DFT results

- BiNi<sub>2</sub>GaO<sub>6</sub> in R3: MACE-MPA-0 (machine-learned potential) bulk elastic modulus 175 GPa
- Ag<sub>7</sub>Pd<sub>2</sub> in I4/mmm: EAM (force field) bulk elastic modulus 110 GPa
- LiNi<sub>2</sub> in Pnma, on the lattice of MgNi2: PBEsol bulk elastic modulus 52 GPa
- NaPuCO5 in P63/mmc: MACE-MPA-0 (machine-learned potential) bulk elastic modulus 38 GPa
- LiAgScAlS<sub>4</sub> in I-4: PBEsol bulk elastic modulus 53 GPa
- CeSc<sub>2</sub>In<sub>3</sub> in P4/mmm: PET-OMat-S (machine-learned potential) bulk elastic modulus 59 GPa
- Pt<sub>7</sub>In in Fm-3m: BLYP bulk elastic modulus 186 GPa
- FeGe2 in P42/mnm: SevenNet-l3i5 (machine-learned potential) bulk elastic modulus 78 GPa
- NbCu<sub>7</sub> in Fm-3m: MACE-MPA-0 (machine-learned potential) bulk elastic modulus 136 GPa
- HfCoSi in R-3m, on the lattice of VCoSi: SevenNet-l3i5 (machine-learned potential) bulk elastic modulus 262 GPa
- CsNbCl6 in F-43m: r2SCAN bulk elastic modulus 7 GPa
- CdTiN<sub>2</sub> in I-42d, on the lattice of ZnTiN2: PBEsol bulk elastic modulus 278 GPa
- Sr<sub>3</sub>Sc<sub>2</sub>O<sub>5</sub>Te in P4/mmm: SevenNet-l3i5 (machine-learned potential) bulk elastic modulus 80 GPa
- ordered Ge<sub>0.2</sub>Si<sub>0.8</sub>C in P3m1: PET-MAD-S 1.6 (machine-learned potential) bulk elastic modulus 203 GPa
- NaNi<sub>2</sub>Ga in P6<sub>3</sub>/mmc: SevenNet-l3i5 (machine-learned potential) bulk elastic modulus 49 GPa
- Mg<sub>4</sub>IrNiIn<sub>2</sub> in P-6m2: HSE06 bulk elastic modulus 81 GPa
- RhCu<sub>5</sub>Ir<sub>3</sub> in Imm2: MACE-MPA-0 (machine-learned potential) bulk elastic modulus 196 GPa
- LiGaSe<sub>2</sub> (LGSe) in P-4m2: SevenNet-0 (machine-learned potential) bulk elastic modulus 34 GPa
- Rh<sub>7</sub>Co in I4/mmm: MACE-MPA-0 (machine-learned potential) bulk elastic modulus 276 GPa
- Pb<sub>2</sub>Ta<sub>2</sub>O<sub>7</sub> (lead pyrotantalate) in Fd-3m, on the lattice of Ca2Ta2O7: MACE-MPA-0 (machine-learned potential) bulk elastic modulus 229 GPa
- NpP in Fm-3m: PBEsol bulk elastic modulus 104 GPa
- Cu<sub>3</sub>BrI<sub>2</sub> in Imm2: PET-OMAD-S (machine-learned potential) bulk elastic modulus 50 GPa
- BiInTeSe in R3m: SevenNet-0 (machine-learned potential) (remark: doubtful: it relaxed to a cell whose proportions differ from the given one's by over 8%) bulk elastic modulus 28 GPa
- SiP (silicon phosphide) in R3m: r2SCAN+D3(BJ) bulk elastic modulus 44 GPa